1. Si dangling bond back-bonded to two Si and one O near the HfO2/Si(001) interface, 0.6 Å into the Si from interface 2, the lower (001) face of Si against HfO2, total charge 0, reaction: Si• + H2O → Si-OH + H: HISS (remark: one path at one site in one model; the released atom ends up bonded, not free; an end point may not be fully relaxed; more than one step, with one saddle converged; the path dips below its start; not checked against measurements) Ea (forward) 1.10 eV